Calculated properties

compound; space group; system; functional; remark; result
outward migration of fluorine at Mo(100); -; 1.3 at./nm² of F, subsurface-to-surface migration between the most stable sites, starting depth up to 2.15 Å; RPBE on rescaled rev-vdW-DF2 geometries; not checked against measurements; E_a (overall, without ZPE) 0.25 eV
rutile SnO2; P42/mnm; Tc on Sn's site, in its lowest form at each charge; DD-r2SCAN; "the supercell may bias an open shell's anisotropy; not checked against measurements"; "dE_f/dε for biaxial strain in the (001) plane, tension positive, q = 0 42 meV/%; strain coefficient of the formation energy for uniaxial stress along [100], tension positive, charge state q = 0 8 meV/%"
galena (PbS); Fm-3m; ruthenium interstitial (Ru_i); hybrid DFT (HSE06); "a lower state may be missing; a further charge may be stable; this method missed its lab check"; lowest thermodynamically stable charge state 0.00 e
dysprosium oxide (Dy2O3); Ia-3; iron interstitial (Fe_i), using elemental reference phases for the atomic chemical potentials; hybrid DFT (HSE06); "a lower state may be missing; a hybrid suits this metal reservoir poorly; the guest's 4f shell is frozen; not checked against measurements"; "energy of defect formation with the Fermi level at the gap centre 1.83 eV; favoured charge state with the Fermi energy at the middle of the band gap 2 e; defect formation energy at the valence band maximum (q = +3) -5.35 eV; defect formation energy at the valence band maximum (q = +2) -3.63 eV; defect formation energy at the valence band maximum (q = +1) -0.59 eV; defect formation energy at the valence band maximum (q = 0) 4.29 eV"
a-In–Ga–Zn–O with cation ratio In:Ga:Zn = 1:4:1; -; O atom (bonded to 3 Ga and 1 Zn at 1.93 to 2.05 Å), melt-quench model no. 7, without defects; LAK on r2SCAN geometries; "such values missed their lab check; a learned potential made the glass; the sign means little, as η is near 1"; ¹⁷O quadrupole coupling C_Q (eQV_zz/h) -1.11 MHz
hydrogen-terminated silicon (100)-(2×1) with one hydrogen atom at each end of every dimer; -; "band of the antisymmetric C-H stretch of CH3 bonded to N (the lower in wavenumber of 2 such; 5 modes per cell) at the reacting site after the step Si-H* + HfCp(NMe2)3 → Si-Hf(C5H5)(NMe2)2* + HNMe2, in-plane cell area of 1.2 nm²"; r2SCAN+rVV10; "not checked against measurements; the product may have lower forms"; out-of-plane IR intensity per cell 42 km/mol
2H-AlN; -; hafnium-hydrogen pair (Hf_Al–H_i), charge +1, spin 1/2, about Cs symmetry, nucleus: N with 3 Al at 1.90 to 1.92 Å and 1 Hf at 2.06 Å, 2.19 Å from the atom with the most spin; r2SCAN on HSE06 geometries; this charge is never the stable one; "¹⁴N nuclear quadrupole coupling constant -0.76 MHz; Voronoi spin population of the atom 0.052 electrons"
monolayer α-In2Se3-type AlInSe3 whose planes run Se, Al, Se, In, Se from the bottom; -; reversed polarity (4-fold metal at top), cell clamped to the polar one (4-fold metal at bottom); HSE06 on r2SCAN+rVV10 geometries; not checked against measurements; calculated band gap 2.18 eV
gaseous SnMe3(dmp); -; name: (3-dimethylaminopropyl)trimethyltin; binary-encounter-Bethe (BEB) theory on G0W0 levels//ωB97X-D3(BJ); this method missed its lab check; peak electron-impact TICS 31.9 Å²
interstitially incorporated Co in amorphous Sc2O3; -; q = +3, average of the lowest-energy sites of the cells; DFT (r2SCAN); a learned potential made the glass; "net Bader charge of Co 1.40 e; total magnetic moment 2 μ_B"
tungsten nitride (WN); Pm-3m; germanium substituting for nitrogen (Ge_N); RPBE on r2SCAN geometries; not checked against measurements; defect formation energy of dissolved Ge, chemical potentials set by bulk Ge and N2 4.40 eV
amorphous SiO2 with 4.1 OH per nm²; -; "band of the bend of OH bonded to Si (mixed with the Si-O stretch of OH bonded to Si; motion of the slab's own bonds; the 3rd highest in wavenumber of 3 such; 2 modes per cell) at the reacting site before the step O-H* + SiMe3(OMe) → O-SiMe2(OMe)* + CH4, 1.5 nm² cell"; DFT-PBEsol; "such values missed their lab check in r2SCAN+rVV10; one small patch, and a learned potential made the glass"; intensity-weighted centroid of the harmonic frequencies 844 cm^-1
gas-phase reaction In(CH3)F2 + HF → InF3 + CH4; -; -; ωB97M-V//ωB97X-D3(BJ); this method missed its lab check on activation energies; enthalpy barrier at 298 K with respect to the free reactants on the singlet potential energy surface 56.5 kJ mol⁻¹
addition CrO2Cl2(g) + BCl3(g) → CrO(BCl2O)Cl3(g); -; -; CCSD(T)//ωB97X-D3(BJ); "not checked against measurements; part of the path wasn't followed, so the barrier may be higher; its basis overbinds saddles with such heavy atoms, so the barrier is probably too low"; singlet TS enthalpy at 298 K with respect to the isolated reactants (step 2 of 2) 65.8 kJ mol⁻¹
3-atom Co cluster on clean Si0.5Ge0.5(100), p(2×2)-reconstructed with buckled dimers; -; lowest-energy configuration found, surface reaction allowed; DFT-PBEsol; "the same calculation in r2SCAN+rVV10 missed its lab check; an atom lies within the surface; it reacts with the surface, and a lower structure may well be missing"; "island binding energy per atom with respect to well-separated adatoms (> 0 if bound) -0.01 eV; formation energy per metal atom (reference: bulk metal) 0.40 eV; per-atom atomisation energy of the adsorbed cluster into gas-phase atoms, leaving the clean slab 5.42 eV"
Ir(CH2CHCH2)* ⟶ Ir(CH2CHCH)* + H* on a 15.3 nm⁻² Si-precovered, Si-terminated IrSi(011) surface (b < a < c); -; in-plane cell area 1.57 nm²; optB88-vdW//rev-vdW-DF2; "the same calculation in rev-vdW-DF2 missed its lab check on clean surfaces' barriers; the surface itself rearranges; an adsorbed state may be short-lived; the layer is metastable"; transition-state energy relative to the adsorbed reactant 2.40 eV